crystal & symmetry & case & functional & theoretical band-gap energy [eV] & experimental value \\
\hline
GeAsSe & Pnna & two-dimensional structure, 2 layers & PBE+D3(BJ) & 1.65 & - \\
GaAl5N6 & P31m & (10-10) surface, 14.1 Å film & HSE06@PBE & 4.25 & - \\
Li3Ag2 & P4/mmm & (110) surface, 8.9 Å film & PBE+D4 & 0.00 & - \\
MoSTe & P-3m1 & - & HSE06 & 0.44 & - \\
wurtzite tin carbide & P6$_3$mc & (11-20) surface plane, 7.1 Å film, hydrogen-capped & PBE & 2.60 & - \\
HgCdSSe & R3m & (11-20) surface plane, 6.4 Å film & HSE03 & 1.78 & - \\
AlGa$_4$N$_3$P$_2$ & R3m & (11-20) surface plane, 3.4 Å film & r²SCAN & 2.67 & - \\
2H-MoTe2 & P63/mmc & sheet, 3 layers & optB88-vdW & 0.91 & MoTe2 (P63/mmc): optical gap = 1.1 eV (monolayer, direct) \\